## 4H-SiC, As$_{Si}$-B$_{C}$ associate, 4H polytype, charge +1, spin 1/2, on the quasi-cubic site of C and the quasi-cubic site of Si, about C1 symmetry, nucleus: C with 4 Si at 1.89 to 1.91 Å, 3.07 Å from the atom with the most spin, mean of 2 alike
DD-PBE0 on HSE06 geometries results
remark: probably depends on the cell's size
isotropic ¹³C hyperfine coupling constant: 11.4 MHz
¹³C anisotropic hyperfine parameter b (A∥ = a + 2b): 10.5 MHz
Voronoi spin population of the atom: 0.095 electrons

## cubic diamond (C), Mn on C's site, charge 0, spin 1/2, about D2d symmetry, nucleus: C with 4 C at 1.54 Å, 3.57 Å from the atom with the most spin, mean of 2 alike
DD-PBE0 on HSE06 geometries results
isotropic ¹³C hyperfine coupling constant: 0.27 MHz
¹³C anisotropic hyperfine parameter b (A∥ = a + 2b): 0.52 MHz
Voronoi spin population of the atom: 0.000 electrons